Computed values

compound & space group & functional & remark & net magnetic moment μ [μB/atom] \\
\hline
orthorhombic Y2MoN3 & #71 & r2SCAN & - & 0.00 \\
Mg2NiSn & F-43m & r2SCAN & - & 0.00 \\
NiTiMoO6 & P-421m & r2SCAN+U & the magnetic order is undecided & 0.22 \\
orthorhombic Ag3RhHfO5 & #63 & r2SCAN & the magnetic order is undecided & 0.00 \\